At the GGA-PBE level, δ-HAlO2 (Pmn21) (under 10 GPa) (remark: doubtful) shows a min. O–1NN distance of 1.070 Å and a longest O bond length in the first coordination shell of 1.395 Å.
According to GGA-PBEsol, CdCrMnO4 (C2/c) has a min. O–1NN distance of 1.891 Å and a longest O bond length in the first coordination shell of 2.226 Å.
According to GGA-PBE, monoclinic Ga2O3 has a min. O–1NN distance of 1.860 Å and a longest O bond length in the first coordination shell of 2.111 Å.
At the GGA-PBEsol level, RbOH (P21/m) (+0.75% isotropic strain within the (010) plane) (remark: doubtful) shows a min. O–1NN distance of 0.976 Å and a longest O bond length in the first coordination shell of 0.976 Å.
At the rev-vdW-DF2 level, Sn5O6 (P21/c) shows a min. O–1NN distance of 2.089 Å and a longest O bond length in the first coordination shell of 2.152 Å.
According to GGA-PBEsol, MgCd3Zn4O8 (Pm) has a min. O–1NN distance of 1.945 Å and a longest O bond length in the first coordination shell of 2.216 Å.
At the GGA-PBE level, YScTa2O8 (C2) shows a min. O–1NN distance of 1.883 Å and a longest O bond length in the first coordination shell of 1.974 Å.
At the GGA-PBE level, monoclinic WO3 (P21/c) shows a min. O–1NN distance of 1.786 Å and a longest O bond length in the first coordination shell of 1.930 Å.
According to GGA-PBE, WMoO6 (P21/m) (remark: doubtful) has a min. O–1NN distance of 1.710 Å.
According to GGA-PBE, LiAlW2O8 (P2) has a min. O–1NN distance of 1.812 Å and a longest O bond length in the first coordination shell of 2.096 Å.
At the r2SCAN meta-GGA level, SiGe3O8 (C2) shows a min. O–1NN distance of 1.622 Å and a longest O bond length in the first coordination shell of 1.750 Å.
According to GGA-PBEsol, ZrTiO4 (Cm) has a min. O–1NN distance of 1.758 Å and a longest O bond length in the first coordination shell of 2.429 Å.
According to GGA-PBE, Ta3NbO10 (Pm) has a min. O–1NN distance of 1.873 Å and a longest O bond length in the first coordination shell of 2.241 Å.
According to GGA-PBE, CdZn5O6 (Cm) has a min. O–1NN distance of 1.971 Å and a longest O bond length in the first coordination shell of 2.197 Å.
According to GGA-PBEsol, TiMoN2O2 (C2/m) has a min. O–1NN distance of 1.805 Å and a longest O bond length in the first coordination shell of 1.924 Å.
According to r2SCAN meta-GGA, BaSrZr2O6 (Pmm2) (+1.5% biaxial strain in the (001) plane, other dimensions held) (remark: doubtful) has a min. O–1NN distance of 2.068 Å.
At the GGA-PBEsol level, AlInGa2Zn2O8 (Pm) shows a min. O–1NN distance of 1.851 Å and a longest O bond length in the first coordination shell of 2.247 Å.
At the GGA-PBEsol level, Ta2O5 (C2/m) shows a min. O–1NN distance of 1.857 Å and a longest O bond length in the first coordination shell of 2.070 Å.
According to GGA-PBEsol, y-Y2Si2O7 has a min. O–1NN distance of 1.613 Å and a longest O bond length in the first coordination shell of 1.690 Å.
At the r2SCAN meta-GGA level, LuInTa2O8 (P2) shows a min. O–1NN distance of 1.885 Å and a longest O bond length in the first coordination shell of 2.162 Å.
At the GGA-PBEsol level, a two-dimensional structure of FeCoO4 (both in-plane lattice constants changed by +2%) (remark: doubtful) shows a min. O–1NN distance of 1.854 Å.
According to r2SCAN meta-GGA, α-Bi2O3 (P21/c) has a min. O–1NN distance of 2.134 Å and a longest O bond length in the first coordination shell of 2.611 Å.
At the GGA-PBE level, Li8SrCaB4O12 (P2/m) shows a min. O–1NN distance of 1.388 Å and a longest O bond length in the first coordination shell of 1.406 Å.
At the GGA-PBEsol level, Ti2HfO5 (Cm) shows a min. O–1NN distance of 1.842 Å and a longest O bond length in the first coordination shell of 2.231 Å.
According to GGA-PBEsol, GdTaO4 (P2/c) has a min. O–1NN distance of 1.877 Å and a longest O bond length in the first coordination shell of 1.988 Å.
According to r2SCAN meta-GGA, tetragonal CsO2 (under 2 GPa) (remark: doubtful: two programs disagree under PBEsol) has a min. O–1NN distance of 1.339 Å and a longest O bond length in the first coordination shell of 1.339 Å.
At the r2SCAN meta-GGA level, Na2H8AsPO10 (Pm) shows a min. O–1NN distance of 0.978 Å and a longest O bond length in the first coordination shell of 1.901 Å.
At the GGA-PBEsol level, TaNO (C2/m) shows a min. O–1NN distance of 1.912 Å and a longest O bond length in the first coordination shell of 1.978 Å.
According to GGA-PBE, VO2(B) has a min. O–1NN distance of 1.703 Å and a longest O bond length in the first coordination shell of 2.111 Å.
At the GGA-PBEsol level, CoZnO2 (Cm) shows a min. O–1NN distance of 1.906 Å and a longest O bond length in the first coordination shell of 1.985 Å.
According to GGA-PBE, MgZn3O4 (Pm) has a min. O–1NN distance of 1.980 Å and a longest O bond length in the first coordination shell of 2.018 Å.
At the rev-vdW-DF2 level, WMo3O12 (Pm) shows a min. O–1NN distance of 1.680 Å and a longest O bond length in the first coordination shell of 1.955 Å.